diamond cubic Si, vacancy, spin state with total moment 0 μB for defect charge 0 and 1 μB for defect charge -1 by r2SCAN (remark: the spin is unsure; the carrier changes its orbital on the way; such barriers missed their lab check, and real ones can be far lower) -> Marcus-theory energy barrier to electron capture, initial charge 0 0.02 eV, Marcus hole-capture barrier, q = -1 0.37 eV
4H-SiC (P63mc), Mg on Si's site next to a vacancy of C, on the hexagonal site of C and the quasi-cubic site of Si, net spin 0 μB at charge 0 and 1 μB at charge -1 by r2SCAN (remark: such barriers missed their lab check, and real ones can be far lower) -> Marcus-theory energy barrier to electron capture, initial charge 0 0.07 eV, classical hole capture barrier at charge -1 from the configuration coordinate diagram 1.56 eV, Marcus hole-capture barrier, q = -1 1.18 eV
monoclinic HfO<sub>2</sub>, C interstitial defect, N↑ − N↓ equivalent to 1 μB at q = -3 and 0 μB at q = -4, higher-lying local minimum at q = -3 by HISS (remark: one charge is never the lowest (negative U); the same atoms are lower as another defect; an unsure charge correction; the host also self-traps holes; such barriers missed their lab check, and real ones can be far lower) -> Marcus hole-capture barrier, q = -4 1.92 eV
wurtzite GaN (P63mc), vacancy of Ga next to interstitial H, net spin 2 μB at charge 0 and 1 μB at charge -1 by DD-r²SCAN (remark: the spin is unsure; such barriers missed their lab check, and real ones can be far lower) -> Marcus-theory energy barrier to electron capture, initial charge 0 0.91 eV
low quartz (SiO<sub>2</sub>), B substituting for Si, N↑ − N↓ equivalent to 2 μB at q = +1 and 1 μB at q = 0, higher-lying local minimum at q = +1 by DD-r²SCAN (remark: the same atoms are lower as another defect; the carrier changes its orbital on the way; such barriers missed their lab check, and real ones can be far lower) -> Marcus hole-capture barrier, q = 0 0.01 eV
beta-Si<sub>3</sub>N<sub>4</sub> (#176), Sb substituting for N, at the N site with 3 Si neighbors (average distance 1.74 Å), spin moment 0 μB in the 0 charge state and 1 μB in the -1 charge state by r2SCAN (remark: it has rearranged away from the named sites; one charge is never the lowest (negative U); the carrier changes its orbital on the way; such barriers missed their lab check, and real ones can be far lower) -> Marcus-theory energy barrier to electron capture, initial charge 0 0.07 eV, Marcus hole-capture barrier, q = -1 1.55 eV
monoclinic Ga<sub>2</sub>O<sub>3</sub>, Te substituting for O, O site with Ga coordination number 3 and average bond distance 1.91 Å, supercell moment 0 μB for charge +6, 1 μB for charge +5, metastable atomic arrangement for charge +6 by HSE06 (remark: it has rearranged away from the named sites; the same atoms are lower as another defect; one charge is never the lowest (negative U); an unsure charge correction; such barriers missed their lab check, and real ones can be far lower) -> Marcus-theory energy barrier to electron capture, initial charge +6 0.13 eV